Calculated properties

Compound & Symmetry & System & Functional & Remark & Result \\
\hline
zinc-blende ZnS & - & H–H complex (H$_{\mathrm{i}}$–H$_{\mathrm{i}}$), charge 0, atom: Zn with 4 S at 2.32 to 2.34 Å, 4.4 Å from the defect & DFT (r2SCAN) & - & ground-state partial charge on zinc from Bader analysis 0.94 e; shift in the QTAIM atomic charge of Zn from its value in the defect-free crystal 0.00 e \\
ZrSiO4 & I41/amd & La on Zr's site, charge -1, atom: Si with 4 O at 1.61 to 1.63 Å, 3.1 Å from the defect & DFT (r2SCAN) & - & ground-state partial charge on silicon from Bader analysis 3.19 e; shift in the QTAIM atomic charge of Si from its value in the defect-free crystal 0.00 e \\
InAl3As4 & P-43m & Bi on Al's site, an ordered alloy & DD-RSH-CAM & - & highest thermodynamically stable charge state 2 e; lowest stable net charge 0.00 e \\
initially bare 4H-SiC(11-20), after adsorbing 18.6 F per nm² & - & removal of one surface atom as CF4(g), 1.07 nm² cell & rev-vdW-DF2//r2SCAN+rVV10 & not checked against measurements; a rebuilt layer, which a real surface needn't reach; an upper bound & energy of removal at the most favourable site found, using surface ligands where any are needed 6.27 eV \\
the reaction Ni(CH2CHCH2)2* → Ni(CH2CHCH2)(CH2CHCH)* + H* on Si-terminated NiSi2(111) precovered with 15.6 Ni per nm² & - & 1.15 nm² cell & harmonic transition-state theory on RPBE//rev-vdW-DF2 & the barrier may be too low, as DFT didn't follow the whole path; may be too fast, as any rise to the separated fragments isn't counted & log₁₀ of the surface reaction probability per collision from the gas phase at 300 °C -3.2 \\
pristine Cu(111) & - & C atom (bonded to 3 H and N; one of 6 alike) of intact adsorbed P(NMe2)3, coverage 1.14 per nm² & r2SCAN ΔSCF on r2SCAN+rVV10 geometries & not checked against measurements; the hole is probably overscreened in this small cell & core-level C 1s binding-energy shift (relative to C bonded to 3 H and N in gaseous P(NMe2)3, after adding the adsorbate-free surface's work function) -0.46 eV; final-state (screening) part of the C 1s shift (relative to C bonded to 3 H and N in gaseous P(NMe2)3, after adding the adsorbate-free surface's work function) -2.17 eV \\
bixbyite Y$_{2}$O$_{3}$ & - & Ca–Zr complex (Ca$_{\mathrm{Y}}$–Zr$_{\mathrm{Y}}$), in its lowest form at each charge & DD-r2SCAN & not checked against measurements & relaxation volume ΔV$_{rel}$ of the -1 charge state, Fermi energy at the valence band edge -2.6 Å3; ΔV$_{rel}$ (q = -1, E$_{F}$ = E$_{C}$) -7.3 Å3 \\
Cr(SO$_{4}$)$_{2}$(H$_{2}$O)$_{4}$⁻ (aq) & - & octahedral, quartet, ligand bound by 2 sulfuryl O; ligand, in any protonation state: sulfate & ωB97M-V/SMD//B3LYP-D4 with no outer waters & - & IAO-derived charge on the chromium atom 1.54 e; mean q$_{IAO}$ per SO$_{4}$ ligand -1.51 e; mean IAO charge of the aqua ligands 0.12 e; net atomic charge of the most positive H from IAO population analysis 0.439 e; spin population at the Cr center 2.92 \\